First-principles data

At the DFT-HSE06 level, RbAgScCl6 in C2 shows a calculated bandgap of 1.48 eV.
At the r2SCAN+rVV10 level, Sn₃Ga₂Br₈ in C2/m shows a dNN(Sn–Br) of 2.79 Å and a dNN(Ga–Br) of 2.86 Å.
According to DFT-r2SCAN, ThRb₃F₇ in Cm has an electron band mass of 0.66 m0.
At the r2SCAN + spin-orbit coupling level, ThLi₂Te₃ in C2/m shows a spin-orbit-induced spin splitting in the valence band of 0.00 meV, a valence-band spin-splitting strength αv of 0.00 eV Å, a spin splitting ΔCB of 0.00 meV and a spin-splitting coefficient αCB of 0.00 eV Å.
At the r2SCAN+rVV10 level, Fr2PbBi2 in C2/m shows a plasma energy ħω_p of 0.31 eV, a square root of the mean-square Fermi velocity of 2.06 ×10⁵ m/s, a minimum plasma energy ħω_p of 0.23 eV, a largest principal plasma frequency of 0.38 eV and a resistivity–mean free path product along the best axis of 774 ×10⁻¹⁶ Ω m².
At the DFT-r2SCAN level, ordered Sr₀.₅Ca₀.₅TiO₃ in Pmc2₁ shows a hole eff. mass (a direction) of 2.4 m0, a hole effective mass along b of 3.1 m0 and a c-axis hole effective mass of 3.7 m0.
At the r2SCAN+U level, MnP₂O₇ in P2₁/c shows an E_above_hull of 0.0 meV per atom and a mass density of 3.31 g/cm^3.
According to r2SCAN shifted to the HSE06 gap, GeOSe in I212121 has a calculated onset energy in excess of the band gap Eg of 0.88 eV, a direct absorption onset at α = 10 μm⁻¹ of 3.77 eV, a direct absorption coefficient at 589 nm of 0.00 per μm and a photovoltaic efficiency limit of a 0.5 μm film from direct optical transitions of 1.5 %.
According to DFT-r2SCAN, Sc₂GeSe in Pmmn has an imaginary part of the interband dielectric function at 0.5 eV of 12, an imaginary part of the interband dielectric function at 0.75 eV of 18, an imaginary part of the interband dielectric function at 1 eV of 17, an imaginary part of the interband dielectric function at 1.25 eV of 17, an imaginary part of the interband dielectric function at 1.5 eV of 17 and an imaginary part of the interband dielectric function at 2 eV of 14.
At the DFT-r2SCAN level, Ni₁₄VGe in P4/mmm shows a ρλ product along the least favorable axis of 14.9 ×10⁻¹⁶ Ω m² and a charge-current spin polarization Pj of 27 %.
At the DFT-r2SCAN level, ordered AgIn₀.₂₅Ga₀.₇₅ in Imm2 shows a DOS at the Fermi level of 0.33 per eV per atom.
According to r2SCAN+U, FeOsO4 in I41md has a magnitude of ms(Fe) with SOC of 3.90 Bohr magnetons and a magnitude of ms(Os) with SOC of 1.07 Bohr magnetons.